Calculations on an Al atom (bonded to 4 O at 1.71 to 1.83 Å; 3.0 Å from the defect's centre; 5.4 Å into the amorphous Al2O3 from the interface) at an O vacancy (charge 0; 5.2 Å into the amorphous Al2O3 from the interface) in a stack of amorphous Al₂O₃ film on amorphous SiO₂ with PBEsol ΔSCF on HSE06 geometries (remark: atoms' shifts narrowly missed their lab check; one small model of the interface; the frozen core made Al's shifts 12% off in test molecules) yield a ΔBE(Al 2p) vs. the interior mean of defect-free amorphous Al₂O₃ of 0.29 eV, an initial-state component of the Al 2p binding-energy shift, referenced to the average peak position inside the pristine a-Al₂O₃ of 0.40 eV and a core-hole screening part of the aluminum 2p XPS peak shift from the mean position inside the defect-free amorphous Al₂O₃ layer of -0.11 eV.
Calculations on a Cu–Ca defect pair (Cuᵢ–Ca_Al) in alpha-Al₂O₃ (space group R-3c, No. 167) (charge 0, atom: Al with 6 O at 1.80 to 2.14 Å and 1 Cu at 2.17 Å, 2.2 Å from the defect) with PBEsol ΔSCF on r²SCAN geometries (remark: such values missed their lab check, which had only other elements) yield an Al 2p core-level shift relative to the perfect crystal of -0.22 eV.
Calculations on an Al atom (bonded to 3 O at 1.81 to 1.96 Å and 1 Al at 2.66 Å; 1.3 Å from the defect's centre; 4.6 Å into the amorphous Al2O3 from the interface) at an O vacancy (charge 0; 3.8 Å into the amorphous Al2O3 from the interface) in a stack of Al₂O₃ on (001) silicon with r²SCAN ΔSCF on HSE06 geometries (remark: atoms' shifts narrowly missed their lab check; one small model of the interface; includes a wider rearrangement of the stack; the frozen core made Al's shifts 12% off in test molecules) yield a ΔBE(Al 2p) vs. the interior mean of defect-free amorphous Al₂O₃ of -0.79 eV.